r2SCAN+rVV10 run on interface between Au (111) and SnO2-terminated BaSnO3 (001) (cubic perovskite type) finished: spacing = 2.43 Å
r2SCAN+rVV10 run on interface between Ni (111) and C (110) (diamond structure) finished: spacing = 1.78 Å
r2SCAN+rVV10 run on interface between Sb (0001) and MgO (110) (rock salt type) finished: spacing = 2.59 Å
r2SCAN+rVV10 run on interface between RuAl (110) and YVO4 (110) (zircon type) finished: spacing = 1.63 Å
r2SCAN+rVV10 run on interface between La (001) and Ta2O5 (100) (B-type pentoxide type) finished: spacing = 0.62 Å
r2SCAN+rVV10 run on interface between Ir (111) and Y2Si2O7 (111) (thortveitite type) finished: spacing = 1.99 Å
r2SCAN+rVV10 run on interface between Zr (0001) and ZnF2 (110) (rutile type) (remark: the interface didn't stay intact) finished: spacing = 1.01 Å
r2SCAN+rVV10 run on interface between Au (001) and LaScO3 (001) (orthorhombic perovskite type) finished: spacing = 2.23 Å
r2SCAN+rVV10 run on interface between Pt (111) and In2O3 (0001) (corundum structure) finished: spacing = 2.23 Å
r2SCAN+rVV10 run on Cu3Au(111) on SiO2(001) (α-cristobalite structure) finished: spacing = 1.59 Å
r2SCAN+rVV10 run on interface between Ag (111) and HfSiO4 (101) (zircon type) finished: spacing = 2.45 Å
r2SCAN+rVV10 run on interface between Rh (111) and C (110) (diamond structure) finished: spacing = 1.86 Å
r2SCAN+rVV10 run on Pt3Sn(111) on ZnF2(110) (rutile structure) finished: spacing = 2.45 Å
r2SCAN+rVV10 run on interface between Ir (001) and Zr-terminated Zr2SnC (0001) (211 MAX type) finished: spacing = 2.35 Å
r2SCAN+rVV10 run on interface between Co (0001) and Ru-terminated RuSi (111) (caesium chloride type) finished: spacing = 1.98 Å
r2SCAN+rVV10 run on Pt(001) on Zr-ended SrZrO3(010) (orthorhombic perovskite structure) finished: spacing = 2.07 Å
r2SCAN+rVV10 run on Rh(111) on AlF3(10−10) (rhombohedral trifluoride structure) finished: spacing = 2.58 Å
r2SCAN+rVV10 run on interface between Na (110) and SrF2 (111) (fluorite type) finished: spacing = 2.49 Å
r2SCAN+rVV10 run on interface between Rh (111) and Si3N4 (0001) (β-silicon nitride structure) finished: spacing = 1.79 Å
r2SCAN+rVV10 run on Rh(001) on Li3PO4(110) (lithiophosphate structure) finished: spacing = 2.22 Å
r2SCAN+rVV10 run on interface between Al (111) and Ta3N5 (110) (pseudobrookite type) finished: spacing = 2.06 Å
r2SCAN+rVV10 run on interface between Al (111) and SiC (11−20) (4H structure) finished: spacing = 2.16 Å
r2SCAN+rVV10 run on interface between Sn (100) and ZnO (10−10) (wurtzite type) finished: spacing = 2.24 Å
r2SCAN+rVV10 run on interface between La (111) and Ta-terminated TaN (10−11) (tungsten carbide structure) finished: spacing = 2.40 Å
r2SCAN+rVV10 run on interface between Ag (111) and Ga2O3 (0001) (corundum structure) finished: spacing = 2.20 Å
r2SCAN+rVV10 run on interface between W (110) and BaO-terminated BaZrO3 (001) (cubic perovskite type) (remark: the interface didn't stay intact) finished: spacing = 2.39 Å
r2SCAN+rVV10 run on Pt(111) on V-ended VB2(0001) (aluminium diboride structure) finished: spacing = 2.14 Å
r2SCAN+rVV10 run on interface between Bi (0001) and CaMoO4 (001) (scheelite type) finished: spacing = 2.79 Å
r2SCAN+rVV10 run on Re(0001) on GaN(10−10) (wurtzite structure) finished: spacing = 1.76 Å
r2SCAN+rVV10 run on Ir(111) on Mo5Si3(101) (W5Si3 structure) finished: spacing = 1.92 Å
r2SCAN+rVV10 run on Pt(001) on BaO-ended BaSnO3(001) (cubic perovskite structure) finished: spacing = 2.54 Å
r2SCAN+rVV10 run on interface between Cu3Au (111) and ZnF2 (110) (rutile type) finished: spacing = 1.91 Å